Calculations on Pb4HgS5 (space group I4/mmm) with r²SCAN yield a volume of 26.0 Å³/atom.
Calculations on HfTiCu (space group Cmmm) with GGA-PBEsol yield a calculated band gap of 0.00 eV.
With rVV10, we obtain for C$_{16}$H$_{10}$CdN$_{4}$O$_{2}$ (space group No. 2) a mean electron effective mass of 4.13 m_e.
Calculations on W$_{3}$Mo$_{2}$Ru$_{3}$ (space group No. 6) (pressure: 20 GPa) with DFT-LDA yield a calculated band gap of 0.00 eV.
Calculations on Li$_{3}$AsO$_{4}$ (space group No. 218) with HSE yield a calculated smallest direct gap of 6.031 eV and a median energy of the optical transitions of 12.54 eV.
With MACE-MPA-0 (machine-learned potential), we obtain for YMn2SnSi (space group I4mm) (remark: not the ground state) a lowest optical phonon at the zone centre (negative if imaginary) of 107.5 cm⁻¹.
With PET-OMAD-S (machine-learned potential), we obtain for CaY$_{3}$Zn$_{8}$ (space group No. 160) (remark: without LO-TO splitting) a highest zone-center phonon frequency of 202 cm-1.
Calculations on CrIr2 (space group C2/m) with MACE-MPA-0 (machine-learned potential) yield a lowest optical phonon at the zone centre (negative if imaginary) of 94.70 cm⁻¹.
With optPBE-vdW, we obtain for Hf2RhCu3Al2 (space group P3m1) (remark: doubtful: it includes the strain energy of another functional's geometry) a formation energy of -0.47 eV/atom.
Calculations on Mg$_{3}$Cd$_{2}$HgSe$_{6}$ (space group No. 156) (pressure: 8 GPa) with BLYP yield a mean electron effective mass of 0.12 m_e.
With SCAN, we obtain for In2O (space group R-3m) a density of states within about 0.2 eV of the Fermi level of 0.185 states/eV per atom.
With SevenNet-0 (machine-learned potential), we obtain for Zn$_{3}$SnO (space group No. 221) (remark: doubtful: the cell is unstable against strain in DFT) a shear modulus (Hill average) of 12.66 GPa, a Young's modulus (Hill average) of 35.37 GPa, an elastic constant C11 of 71.09 GPa, an elastic constant C12 of 49.87 GPa, an elastic constant C44 of 14.25 GPa and a Poisson's ratio (Hill average) of 0.397.
Calculations on Hg4ZnSeTe4 (space group I-4m2) (+2% biaxial strain in the (001) plane) with PET-OMAD-S (machine-learned potential) yield a volume of 32.4 Å³/atom.
Calculations on Ga$_{2}$ScAl$_{3}$N$_{4}$P$_{2}$ (space group No. 8) (+2% (001) biaxial strain) with r²SCAN yield a volume of 14.8 Å³/atom.
With HSE, we obtain for Ti$_{4}$MnAg$_{3}$ (space group No. 123) a net magnetic moment of 0.30 μB/atom.
Calculations on BaLuP$_{2}$O$_{8}$ (space group No. 164) (-1% (0001) biaxial strain) with r²SCAN yield a density of states within about 0.4 eV of the Fermi level of 0.770 states/eV per atom, an energy relative to the unstrained cell of 1.480 meV/atom and a mean in-plane stress, positive in tension of -1.568 GPa.